Computed values

formula & symmetry & case & functional & work function Φ [eV] \\
\hline
Ag4Zn5 intermetallic & - & thin film exposing the (100) face, ~8 Å slab cut parallel to the {110} planes of the cubic parent structure & r2SCAN & 4.16 \\
Sc2Hf2Zr intermetallic & No. 166 & (10-11) slab, film 8.2 angstroms in thickness & PBEsol & 3.62 \\
Ta2S3 (tantalum sulfide) & - & thin film exposing the (110) face, thickness ≈ 11 Å, Mo substituted for the outermost Ta & r2SCAN & 3.60 \\
TiMoAl2 intermetallic & No. 44 & (010) slab, film 12.6 angstroms in thickness & HSEsol & 4.32 \\
La3SnSb2 & Immm & (010) surface, 9.7 Å film & HSE06 & 4.11 \\
Zr2InAl & I4/mmm & (100) surface, 4.3 Å film & HSE06 & 3.64 \\
Ta2WCo9 intermetallic & No. 164 & (0001) slab, film 18.6 angstroms in thickness & vdW-DF3-opt1 & 5.19 \\
La2AgCu & Pmn21 & (100) surface, 9.4 Å film & HISS+SOC & 3.14 \\
Mn2Pt5Zn intermetallic & - & thin film exposing the (100) face, thickness ≈ 8 Å, indexed as {110} in the underlying cubic cell, Fe substituted for the outermost Mn & HSE06 & 4.64 \\
Mg4Y3Cu2 intermetallic & No. 12 & (001) slab, film 7.6 angstroms in thickness & MS1 & 3.14 \\
NbMo3S8 & - & sheet & r2SCAN+rVV10 & 6.10 \\
TaRuSi & Pnma & (010) surface, 7.7 Å film & BEEF-vdW & 4.89 \\
Hf2ZrNbS8 (hafnium zirconium niobium sulfide) & No. 6 & 2D form, 2-layer & rev-vdW-DF2 & 5.65 \\
Sr3Zn2Sn2 & Immm & (100) surface, 11.4 Å film & r2SCAN & 3.25 \\
PdAgSn4 intermetallic & No. 123 & (101) slab, film 11.4 angstroms in thickness & HSE06 & 4.21 \\
CaNiAl intermetallic & - & thin film exposing the (010) face, around 8 Å in thickness, indices relative to the ordered structure's axes, outermost Ni exchanged for Pd & r2SCAN & 3.07 \\